Relaxed structures from a DFT study of B on Al's site next to Hf on Al's site in AlN (P63mc)

They can include metastable forms, forms that only their symmetry keeps from distorting, and reference structures, such as a clean host or a free molecule. Many lattices were held, and may come from another functional. Learned potentials proposed many of the starting structures, and made any amorphous part.

A supercell with the defect (78 Al, 1 B, 1 Hf and 80 N atoms, net moment 1 μB), relaxed in HSE06:
160
Lattice="-12.4285 0 0 6.2142 -5.3817 9.9579 -1.5536 13.4542 0" pbc="T T T"
Al -6.218 1.797 0.004
Al -7.767 4.483 0.005
Al -1.609 4.554 0.018
Al -12.433 7.177 0
Al -9.316 7.198 0.003
Al -6.219 7.179 0.002
Al -3.115 7.214 0
Al -10.901 9.871 0.018
Al -7.772 9.871 0.007
Al -4.665 9.862 0.005
Al -1.514 9.898 0.005
B -12.362 12.479 0.042
Al -9.369 12.557 0.006
N -12.411 12.526 1.708
N -7.761 -0.9 1.904
N -4.659 -0.9 1.902
N -1.545 -0.893 1.888
N -9.31 1.786 1.886
N -6.208 1.797 1.904
N -3.102 1.795 1.894
N 0.027 1.801 1.93
N -10.87 4.49 1.897
N -7.763 4.483 1.902
N -4.662 4.487 1.898
N -1.565 4.494 1.915
N -9.317 7.177 1.905
N -6.214 7.178 1.903
N -3.11 7.182 1.9
N -0.003 7.166 1.902
N -10.871 9.846 1.914
N -7.767 9.864 1.907
N -4.662 9.864 1.905
N -1.551 9.858 1.901
Al -10.844 0.854 2.442
Al -10.883 11.655 2.437
Al -1.527 11.663 2.43
Al -7.759 0.895 2.486
Al -4.658 0.896 2.49
Al -1.552 0.897 2.489
Al -9.318 3.582 2.48
Al -6.212 3.591 2.497
Al -3.113 3.591 2.497
Al 0.004 3.609 2.498
Al -10.872 6.282 2.492
Al -7.766 6.276 2.489
Al -4.66 6.281 2.489
Al -1.561 6.288 2.503
Al -9.314 8.966 2.504
Al -6.216 8.972 2.5
Al -3.107 8.972 2.493
Al -0.002 8.959 2.491
Al -7.766 11.655 2.497
Al -4.654 11.66 2.486
N -9.333 -1.788 4.35
N -6.212 -1.806 4.409
N -3.102 -1.798 4.386
N 0.013 -1.786 4.35
N -7.763 0.898 4.384
N -4.657 0.898 4.388
N -1.555 0.895 4.385
N 1.562 0.875 4.353
N -9.319 3.586 4.386
N -6.212 3.591 4.4
N -3.112 3.589 4.397
N -0.001 3.59 4.392
N -7.765 6.274 4.383
N -4.658 6.278 4.385
N -1.559 6.282 4.404
N 1.552 6.277 4.393
N -9.318 8.964 4.414
N -6.219 8.973 4.402
N -3.108 8.966 4.394
N -0.005 8.961 4.386
Al -7.776 -0.899 4.963
Al -4.652 -0.896 4.975
Al -1.548 -0.903 4.971
Al 1.555 -0.902 4.976
Al -9.322 1.789 4.965
Al -6.212 1.794 4.98
Al -3.106 1.795 4.982
Al 0.008 1.785 4.957
Al -7.766 4.488 4.989
Al -4.662 4.493 4.995
Al -1.556 4.484 4.984
Al 1.556 4.481 4.979
Al -9.314 7.156 4.981
Al -6.213 7.172 4.973
Al -3.117 7.172 4.997
Al -0.001 7.172 4.986
Al -7.766 9.856 5.019
Al -4.66 9.862 4.985
Al -1.554 9.872 4.962
Al 1.542 9.873 4.952
N 3.081 -3.579 6.85
N -6.208 7.176 6.848
N -3.094 -3.602 6.885
N -0.003 -3.584 6.864
N -7.774 -0.896 6.862
N -4.646 -0.885 6.869
N -1.563 -0.907 6.878
N 1.55 -0.895 6.874
N -6.214 1.794 6.88
N -3.104 1.802 6.88
N 0.001 1.787 6.864
N 3.103 1.8 6.869
N -7.761 4.499 6.898
N -4.663 4.498 6.901
N -1.553 4.482 6.883
N 1.55 4.476 6.877
N -9.31 7.137 6.883
N -3.124 7.162 6.907
N -0.001 7.17 6.889
N -6.233 -3.614 6.966
Al 3.045 8.933 7.409
Al -6.195 -1.759 7.46
Al -3.125 -1.816 7.486
Al -0.005 -1.794 7.466
Al 3.106 -1.791 7.461
Al -7.773 0.901 7.462
Al -4.655 0.907 7.468
Al -1.555 0.891 7.463
Al 1.553 0.901 7.464
Al -6.213 3.587 7.477
Al -3.11 3.596 7.475
Al -0.002 3.58 7.464
Al 3.112 3.597 7.468
Al -7.719 6.299 7.508
Al -4.701 6.293 7.521
Al -1.561 6.273 7.477
Al 1.553 6.264 7.472
Al -6.165 8.934 7.521
Al -3.095 8.963 7.468
Al -0.013 8.971 7.461
N 4.53 -4.559 9.29
N -6.259 -1.593 9.35
N -4.51 -4.885 9.438
N -1.528 -4.494 9.363
N 1.529 -4.488 9.363
N -3.107 -1.813 9.39
N -0.001 -1.791 9.366
N 3.097 -1.791 9.367
N -4.645 0.931 9.367
N -1.556 0.9 9.368
N 1.554 0.911 9.367
N 4.634 0.942 9.363
N -6.213 3.58 9.373
N -3.117 3.614 9.375
N -0.005 3.588 9.368
N 3.122 3.631 9.37
N -1.581 6.279 9.377
N 1.563 6.263 9.373
N -7.59 6.36 9.442
N -4.808 6.31 9.458
Hf -6.133 -3.61 9.783
Al -3.095 -3.656 9.939
Al 3.063 -3.59 9.953
Al -4.642 -0.853 9.951
Al 1.544 -0.888 9.956
Al 3.137 7.141 9.953
Al -0.007 7.172 9.955
